Computed values

* Ge(100)-(2×1), with one OH and one H on each dimer, and every OH on the same side of the row, etch step (*Ge)2(*GeH)Ge(OH) + HCl(g) → (*Ge)(*GeH)GeCl(OH) + *GeH (HCl breaking the Ge-Ge back bond), at the Ge that starts bonded to O at 1.80, Ge at 2.44, Ge at 2.45 and Ge at 2.52 Å, whose 2.45 Å bond breaks, 1.28 nm² cell: r2SCAN+rVV10 (remark: a proton is already shared or passed in the adsorbed state) zero-point correction to the adsorption energy before reaction 0.17 eV
* HCOOH* → HCOO* + H*, Ru(0001), 1.9 chd nm⁻² precoverage, 1.59 nm² cell, chd: 1,3-cyclohexadiene: optB88-vdW//rev-vdW-DF2 (remark: the same calculation in rev-vdW-DF2 missed its lab check on clean surfaces' barriers; the clean surface's cell may differ in width) energy of the transition state less that on the clean surface, both relative to the gas -0.16 eV
* an intermediate of the gas-phase protolysis PtF6 + HI → PtF5I + HF, triplet, whose only reacting bonds are the old Pt-F and the new H-F: ωB97X-D3(BJ) F-H Mayer bond order (additional bond between the two reactants) 0.14, total Hirshfeld charge on the first reactant's atoms -0.64 e, net spin population on the first reactant's atoms 0.38
* ScF3 (bulk) (space group Pm-3m), etch reaction ScF3(s) + H2O(g) → ScF2(OH)(g) + HF(g): RPBE//r2SCAN+rVV10 (remark: only r2SCAN+rVV10 has a lab check's verdict) overall reaction energy per atom removed 3.10 eV
* initially bare Si(100), with buckled dimers (p(2×2)), after adding 10.2 Cl per nm², one impact of a neutral 5 eV H atom, incident along the normal, aimed at a point 0.1 Å from the highest Si atom, on a line that passes 1.85 Å from Cl 1.0 Å above the top and 0.10 Å from Si at the top, slab at 0 K, depths below the host's highest atom, negative above it: r2SCAN molecular dynamics (remark: one trajectory, not a mean) depth of the projectile (at 0.3 fs) -3.39 Å, depth of the projectile (at 2.3 fs) -2.76 Å, depth of the projectile (at 4.4 fs) -2.14 Å, depth of the projectile (at 6.6 fs) -1.51 Å, depth of the projectile (at 8.9 fs) -1.06 Å, depth of the projectile (at 10.6 fs) -1.24 Å
* wurtzite AlN (space group P63mc), Tc on Al's site, charge -1, spin 5/2, about C3v symmetry, nucleus: Al with 4 N at 1.84 to 1.90 Å, 3.15 Å from the atom with the most spin, mean of 3 alike: DFT-HSE06 (remark: the isotropic part lacks core polarization) isotropic ²⁷Al hyperfine coupling a 3.77 MHz, axial ²⁷Al hyperfine coupling b (A∥ = a + 2b) 0.55 MHz
* missing O atom with N added, near the boundary of amorphous Al2O3 on amorphous InGaZnO4, z = 6.4 Å into amorphous InGaZnO4, with z = 0 at interface 1: DFT-HSE06 (remark: one site in one model; a metastable level; the glass itself may hold the carrier; the passivant doesn't stay bonded at the defect; includes a wider rearrangement of the stack; an unsure charge correction; its depth differs with its charge; this method missed its lab check) transition level above valence band of amorphous InGaZnO4 (+5/+4) 1.84 eV
* an O vacancy near the interface of amorphous SiO2 on β-Ga2O3(-201), 5.8 Å into the amorphous SiO2 from interface 2, at a site bonded to 2 Si: DFT-HSE06 (remark: one site in one model) net spin moment (charge state +1) 1 μB, shortest distance across the vacancy, Si-Si (charge state +1) 5.24 Å, largest Hirshfeld spin of one atom, on Si (charge state +1) 0.70 μB